First-principles data

Calculations on an O atom (bonded to 2 In and 1 Ga at 1.85 to 2.21 Å) in amorphous oxide with a metal composition of In:Ga:Zn = 2:3:1 (pristine, quenched model 3) with HSE06 on r2SCAN geometries (remark: such values missed their lab check; a learned potential made the glass) yield a ¹⁷O QCC (C_Q) of 5.00 MHz.
Calculations on the gas-phase dissociative ionization e⁻ + TiCp(NH2)2 → TiCp(NH2) + NH2⁺ + 2 e⁻ with CCSD(T)//ωB97X-D3(BJ) (remark: not checked against measurements) yield an E_th (thermochemical, 0 K) of 15.15 eV.
Calculations on Al on Hf's site next to Si on Hf's site in HfZrO4 (Pc) (polar orthorhombic phase, Hf and Zr in alternate (001) planes, charge 0, spin 1/2, about C1 symmetry, nucleus: Zr with 7 O at 2.05 to 2.32 Å, 3.44 Å from the atom with the most spin) with HSE06 hybrid DFT (remark: a lower, rearranged state exists; the isotropic part lacks core polarization) yield a Zr-91 spin-dipolar hyperfine constant A_dip (A∥ = A_iso + 2A_dip) of -0.35 MHz.
Calculations on a Si atom (in F3Si; bonded to 3 F, and to O of the surface) of reacted SiF4 (split into F3Si (on Ga and O) and F (on Ga)) on bare β-Ga2O3(010) (coverage 0.73 per nm²) with r2SCAN+rVV10 (remark: the surface is metastable, as it has a lower form; other products may be lower) yield a shortest Si–F bond length of 1.56 angstrom, a length of the longest silicon–fluorine bond of 1.63 angstrom, an interatomic distance of the Si-O bond (adsorbate to substrate) of 1.58 angstrom and a height relative to the topmost heavy atom of the surface before adsorption of 1.9 angstrom.
With HSE06 hybrid DFT, we obtain for a complex of a Ti-on-Al substitution and H in an interstitial position in AlN (net magnetization 1 μB (q = +1), 0 μB (q = 0), metastable geometry for q = +1) (remark: one charge is never the lowest (negative U); such values missed their lab check) a structural relaxation energy of the q = +1 state from the atomic positions of the q = 0 state of 0.95 eV, a Huang–Rhys factor in charge state +1, starting from the geometry of charge state 0 of 14, an effective phonon frequency ħΩ for charge state +1 in the +1/0 configuration coordinate diagram of 64 meV, a structural relaxation energy of the q = 0 state from the atomic positions of the q = +1 state of 1.24 eV, a Huang–Rhys factor in charge state 0, starting from the geometry of charge state +1 of 16 and an effective phonon frequency ħΩ for charge state 0 in the +1/0 configuration coordinate diagram of 75 meV.
With r2SCAN meta-GGA, we obtain for 4H-SiC (P63mc) with Pb on 1.56% of the Si sites (7.6×10²⁰ cm⁻³) (periodic array of neutral dopants, site beside 4 C (hexagonal), at the undoped r2SCAN lattice, site symmetry 3m) (remark: not checked against measurements; another form is close in energy, and other methods may prefer it) a relative c-axis expansion expected on cell optimization of 0.315 %, a lattice strain perpendicular to the c axis upon cell relaxation of 0.318 %, a linear lattice dilation per unit dopant density of 4.19 Å^3 and a calculated energy gap change attributable purely to doping-induced lattice strain of 0.001 eV.
Calculations on a B-on-Si substitution in ZrSiO₄ (#141) with HSE06 hybrid DFT yield a d_min(B–O), q = +2 of 1.33 angstrom, a B displacement from the ideal lattice site, charge state +2 of 0.52 angstrom, a d_min(B–O), q = +1 of 1.38 angstrom, a B displacement from the ideal lattice site, charge state +1 of 0.38 angstrom, a d_min(B–O), q = -1 of 1.49 angstrom and a B displacement from the ideal lattice site, charge state -1 of 0.01 angstrom.
Calculations on the product complex of the gas-phase protolysis MnCp2 + HI → MnCpI + CpH (sextet) with ωB97X-D3(BJ) yield a r(H–C) for the bond made in the reaction of 1.10 angstrom and a MBO(H–C) for the bond formed during the reaction of 0.91.
Calculations on Br interstitial migration in zincblende BN (path: the lowest for long-range travel, charge +1) with r2SCAN meta-GGA (remark: not checked against measurements) yield a lowest principal value of the migration dipole tensor, P_saddle − ⟨P_ground⟩ with the ground state averaged over its orientations (positive when it dilates the lattice) of -19.7 eV, a second-largest eigenvalue of the migration dipole tensor P_sad − ⟨P_gs⟩, ground state averaged over its orientations, positive sign for dilation of 4.6 eV and a largest principal value of the saddle-point elastic dipole tensor relative to the orientationally averaged ground-state dipole tensor (positive for lattice expansion) of 21.9 eV.
Calculations on a surface Ga atom (bonded to 3 N, and to I of the adsorbate; level with the adsorbate-free surface's top heavy atom) beside reacted SiH2I2 (split into H2ISi (on Ga and N) and I (on Ga)) on clean GaN(101̄0) (coverage = 1.01/nm2) with HSE06 ΔSCF on r2SCAN+rVV10 geometries (remark: its lab check passed, but had no case like this; its calibration, in a metal, may not carry over; other products may be lower) yield an E_B(Ga 2p3/2) (adsorbate-free surface E_vac = 0, calibrated to one experimental line) of 1122.44 eV.
Calculations on SiH(CH₃)₃ + GeH₄ → SiH₂(CH₃)₂ + GeH₃CH₃ (gas-phase ligand exchange) with transition-state theory with Eckart tunneling on ωB97M-V//ωB97X-D3(BJ) (remark: not checked against measurements) yield a base-10 logarithm of the limiting high-pressure rate constant k_∞ in cm³ molecule⁻¹ s⁻¹ at 100 °C of -59.4, a base-10 logarithm of the limiting high-pressure rate constant k_∞ in cm³ molecule⁻¹ s⁻¹ at 200 °C of -49.7, a base-10 logarithm of the limiting high-pressure rate constant k_∞ in cm³ molecule⁻¹ s⁻¹ at 300 °C of -43.4 and a base-10 logarithm of the limiting high-pressure rate constant k_∞ in cm³ molecule⁻¹ s⁻¹ at 400 °C of -38.9.
With r2SCAN+rVV10, we obtain for the band of the Si-H stretch of SiH bonded to two N and O (one mode per cell) at the reacting site after the step Hf-O-H* + SiH(NMe2)3 → Hf-O-SiH(NMe2)2* + HNMe2 (earlier: HfCl4 binds at O-H and loses Cl as HCl, then H2O replaces the grafted group's Cl with OH, releasing HCl (three times)) on hydroxylated (101) face of α-cristobalite SiO₂ with 4.9 OH nm⁻² present as single silanols (computational cell 1.6 nm² in area) (remark: not checked against measurements; the product may have lower forms) an absolute IR intensity A per cell (E-field perpendicular to the surface) of 55 km/mol.
Calculations on N_O defect near the interface between amorphous Al₂O₃ and the amorphous InGa₃Zn₂O₈ beneath it (6.3 Å into the a-InGa₃Zn₂O₈ from interface 1) with HISS (remark: one site in one model; the glass itself may hold the carrier; includes a wider rearrangement of the stack; an unsure charge correction; the same calculation in HSE06 missed its lab check) yield a +4/-1 trap level above the valence band edge of amorphous InGa₃Zn₂O₈ of 3.36 eV.
With HSE06 hybrid DFT, we obtain for interstitial O near the interface of HfO2/SiO2 on Si0.75Ge0.25(001) strained to Si (0.9 Å into the amorphous SiO2 from interface 1, the upper (001) face of Si0.75Ge0.25 against SiO2, bonded to 2 Si at charge 0, bonded to 2 Si at charge -2) (remark: one site in one model; its rebonding leaves an atom further out short of a bond; the defect moves or rebonds away from this site) a total spin moment in charge state -1 of 1 Bohr magnetons, a d(O–Si), shortest bond of the O atom, q = -1 of 1.612 angstrom, an IAO charge of the O atom, charge state -1 of -0.92 e and a highest Hirshfeld atomic spin density, on Si, q = -1 of 0.40 Bohr magnetons.
Calculations on S at a substitutional site in Si (charge +1, spin 1/2, about Td symmetry, nucleus: Si with 3 Si at 2.34 Å and 1 S at 2.44 Å, with the most spin, mean of 4 alike) with PBEsol on HSE06 geometries (remark: the isotropic part lacks core polarization) yield a Fermi-contact hyperfine coupling a for silicon-29 of -19.2 MHz and a silicon-29 dipolar hyperfine coupling constant (A∥ − A_iso)/2 of -10.1 MHz.
Calculations on a Re-on-Al substitution in luzonite-type Ga₀.₇₅Al₀.₂₅As (ordered compound, μ_i set to the pure elements) with HSE06 hybrid DFT (remark: a hybrid suits this metal reservoir poorly; not checked against measurements) yield an energy of defect formation with the Fermi level at the gap centre of 3.47 eV, a most stable charge state with the Fermi level at midgap of 0.00 e, an E_f(q = +1, E_F = E_VBM) of 3.09 eV, an E_f(q = 0, E_F = E_VBM) of 3.47 eV and an E_f(q = -1, E_F = E_VBM) of 5.12 eV.
With ωB97M(2) with measured sublimation enthalpies, we obtain for the reaction Ni(acac)2(g) + 1/2 (CH3)3CNH2(g) → Ni(s) + 2 Hacac(g) + 3/4 C2H4(g) + 1/2 HCN(g) (Hacac: acetylacetone (enol), acac: acetylacetonate) (remark: the same calculation in ωB97M-V missed its lab check) a ΔH_298K for the reaction of 1.89 eV.
Calculations on the elementary step SiH₂Cl₂* → SiHCl₂* + H* on the Si-precovered (15.8 per nm²) Si-terminated PtSi(011) surface, axes b < a < c (slab area 1.58 × 10⁻¹⁴ cm² per cell) with harmonic transition-state theory on r2SCAN+rVV10//rev-vdW-DF2 (remark: the same calculation in rev-vdW-DF2 missed its lab check on clean surfaces' barriers; the surface itself rearranges; the layer rearranges into a higher form than its reference, and a lower one may exist; the layer rearranges into a lower form than its reference; an adsorbed state may be short-lived; the search may have missed a lower arrangement of the layer) yield a log10 of the reverse reaction rate per site in s⁻¹ at unit coverages and 300 °C of -1.6.
With r2SCAN meta-GGA, we obtain for an O atom (neighbours Ga at 1.86 Å (which has 4 O), Ga at 1.89 Å (3 O), Zn at 1.98 Å (4 O); 3.09 Å from the defect) at an O vacancy holding one H (charge 0; as H on metal; the missing O was bonded to 3 Ga; nearest metals Ga at 1.8 Å, Ga at 2.1 Å, Ga at 2.3 Å, Zn at 2.8 Å and Ga at 3.1 Å) in amorphous In-Ga-Zn oxide (In:Ga:Zn = 1:4:1) (remark: a learned potential made the glass; this form is never the stable one in HSE06) a s contribution to the local spin moment in the PAW sphere of 0.010 electrons and a spin-up minus spin-down p occupancy of the atom's PAW sphere of 0.045 electrons.
Calculations on a Pb-on-Hf substitution in monoclinic HfO₂ (charge -1, spin 1/2, about C1 symmetry, nucleus: Pb with 7 O at 2.16 to 2.46 Å, part of the defect and with the most spin) with r2SCAN on HSE06 geometries (remark: this charge is never the stable one; the isotropic part lacks core polarization) yield a ²⁰⁷Pb isotropic hyperfine constant A_iso of 42512 MHz and a b for ²⁰⁷Pb (A∥ = a + 2b) of 25.3 MHz.
With HSE06 ΔSCF on r2SCAN geometries, we obtain for N on C's site next to S on C's site in 4H-SiC (P63mc) (4H polytype, charge +1, on the C site with 4 Si at 1.88 to 1.90 Å and the C site with 4 Si at 1.89 Å, atom: N with 4 Si at 1.82 to 2.06 Å, part of the defect) (remark: such values missed their lab check) a N 1s BE shift referenced to the nitrogen-on-carbon defect with charge +1 of -0.90 eV.
With r2SCAN with HSE06 band edges, we obtain for a Ru-on-Ga substitution in ordered Ga₀.₇₅Al₀.₂₅P (#215) (chemically ordered alloy, growth conditions giving the lowest formation energy, Δμ(Ru) = -0.7 eV, Δμ(Ga) = -0.37 eV with respect to elemental Ru and Ga) (remark: not checked against measurements) an energy of defect formation with the Fermi level at the gap centre of 2.35 eV.
Calculations on an added Se atom (bonded to 2 Si at 2.19 to 2.23 Å with an angle of 98°; 5.6 Å into the amorphous Si3N4 from the interface) at an N dangling bond (backed by two Si) with Se in place of the N (charge 0; 5.6 Å into the amorphous Si3N4 from the interface) in a stack of SiO₂/Si₃N₄ stack with r2SCAN ΔSCF on HSE06 geometries (remark: atoms' shifts narrowly missed their lab check; one small model of the interface) yield a Se 3d core-electron binding energy shift (ΔCEBE) from gas-phase H₂Se (vacuum-level reference) to the solid (amorphous Si₃N₄ VBM reference) of -8.95 eV.
Calculations on a freestanding 0.67-nm-thick (100)-oriented thin film of NbP (#109) (4 atomic layers thick, top surface covered by an ordered hydrogen overlayer at 2.6 atoms nm⁻²) with PBEsol on rescaled r2SCAN geometries yield a density of states at the Fermi energy per conductor atom of 0.661 states/(eV atom).